DFT results

AlRuIrO₆ (P3̄1c, no. 163); DFT-r2SCAN; mean Bader atomic volume of aluminum 3.1 Å³; mean Bader atomic volume of ruthenium 10.3 Å³; mean Bader atomic volume of iridium 11.5 Å³; mean Bader atomic volume of oxygen 10.5 Å³